DFT results

bare θ-TaN(0001), ending in Ta, surface Ta atom (bonded to 3 N, and to Cl and Hf of the adsorbate; level with the adsorbate-free surface's top heavy atom; one of 2 alike) beside reacted HfCl4 (split into Cl2Hf (on Ta) and 2 × Cl (on Ta)), at a coverage of 1.12/nm²
functional: r²SCAN ΔSCF on r²SCAN+rVV10 geometries
remark: its lab check passed, but had no case like this; the surface is metastable, as it has a lower form; other products may be lower
Ta 4f7/2 binding energy shift relative to the substrate peak: -1.09 eV
initial-state contribution to the Ta 4f7/2 core-level shift relative to the substrate peak: -0.64 eV
final-state term of ΔE_B(Ta 4f7/2) relative to the substrate peak: -0.45 eV

bare monoclinic HfO2(001), Ta atom (in C10H30N5Ta; bonded to 5 N, and to O of the surface) of reacted Ta(NMe2)5 (split into C8H24N4Ta (on Hf and O) and C2H6N (on Hf)), coverage 0.95 per nm²
functional: HSE06 ΔSCF on r²SCAN+rVV10 geometries
remark: not checked against measurements; the surface is metastable, as it has a lower form; includes a rearrangement of the slab; other products may be lower; less sure for a transition metal in a compound
Ta 4f7/2 core-level binding-energy shift relative to Ta with 5 N neighbours in gaseous PDMAT: 1.33 eV